DFT results

| formula | symmetry | system | theory | remark | surface formation energy [J m⁻²] |
|---|---|---|---|---|---|
| Ce₂Ni₂Sn (010) surface | Immm | 11.5 Å film | PBEsol+SOC | - | 1.3 |
| Cu₃In (100) surface | I4/mmm | 3.8 Å film | r²SCAN | - | 1.2 |
| CsRbSb₂S₄ (100) surface | C2 | 19.7 Å film | vdW-DF-C09 | doubtful: it includes the strain energy of another functional's geometry | 0.3 |
| Ba3Ag4Sn2 | C2/m | (010) surface, 7.2 Å film | GGA-PBEsol | - | 0.7 |